{"compound": "NZnZr₂", "space_group": "R-3m, rhombohedral", "method": "r2SCAN", "unscreened Drude plasma frequency ħω_p [eV]": 3.92, "minimum principal-axis bare plasma energy ħω_p,min [eV]": 3.40, "lowest plasmon excitation energy [eV]": 14.11, "αs (opaque sample) [%]": 45, "fraction of daylight transmitted by a 10-nm-thick film [%]": 22, "spectral width of the hyperbolic regime [eV]": 0.00}